DFT results

Crystal  Space group  System  Theory  Remark  net spin magnetic moment per cell [Bohr magnetons]  Maximum atom-resolved spin moment [Bohr magnetons]
Li2MgBr4  Cmmm  Au substituting for Mg, 1 in 8  r²SCAN  -  1  0.400
Br2Cl4Cs2Sn  #139  Se substitutional on Br (Se_Br), 1 of 8 replaced  r²SCAN  -  1  0.518
CuIn4AlO8  F-43m  neutral O vacancy (next to 1 Cu and 3 In), 28-atom cell  HSE12  -  0.000  0.000
wolframite-type MgO4W  -  P substitutional on O (P_O) (next to 1 W), 1 of 16 replaced  AM05  -  0.999  0.559
AsKS3  #4  neutral As monovacancy (V_As), 30-atom supercell  PBEsol  -  1  0.223
Al2Ga2P3Sb  #5  neutral antisite P on the Al sublattice (P_Al), 32-atom supercell  r²SCAN  -  0.004  0.000
C4Ge3Si  #187  neutral Si monovacancy (V_Si), 32-atom supercell  r2SCAN+D3(BJ)  -  0.000  0.000
Br3ClH2Sc2  #156  neutral Sc monovacancy (V_Sc) (site 1 of 2), 32-atom supercell  rVV10  -  1  0.355
I6NbV  #162  neutral Ar at an interstitial site (Ar_i), 24-atom supercell  r2SCAN+D3(BJ)-ATM  -  6  2.536
Hg3As2Cl2  P-1  neutral Cl vacancy, 35-atom cell  LDA  doubtful  0.056  0.053
AtBr3Tl4  #65  Hg substitutional on Tl (Hg_Tl) (next to 2 At and 4 Br), 1 of 16 replaced  optB88-vdW  doubtful  0.335  0.098
AuFeO6Sr2  #148  Ca substitutional on Sr (Ca_Sr), 1 of 6 replaced  r²SCAN  not the ground state  14.96  3.815
RuTlF6  R-3  Pd substituting for Ru, 1 in 4  PBEsol  -  8  1.637
OsCd2C6N6  P-31m  S substituting for N, 1 in 18  AM05  -  1  0.268
Ga4SSeTe2  -  neutral Ga monovacancy (V_Ga) (site 5 of 8) in a sheet, 32-atom supercell  TM  -  1  0.233
α-Ge3N4  -  Re substitutional on Ge (Re_Ge) (site 2 of 2), 1 of 12 replaced  LDA  -  1  0.629